{"formula": "O5PPt", "sg": "C2/c, no. 15", "xc": "r²SCAN", "interband ε2 (0.5 eV)": 12, "interband ε2 (0.75 eV)": 9.5, "interband ε2 (1 eV)": 5.5, "interband ε2 (1.25 eV)": 2.3, "interband ε2 (1.5 eV)": 1.6, "interband ε2 (2 eV)": 1.0}
{"formula": "Sb3SnZn3", "sg": "R-3, no. 148", "xc": "r²SCAN+rVV10", "interband ε2 (0.5 eV)": 65, "interband ε2 (0.75 eV)": 35, "interband ε2 (1 eV)": 23, "interband ε2 (1.25 eV)": 18, "interband ε2 (1.5 eV)": 23, "interband ε2 (2 eV)": 32}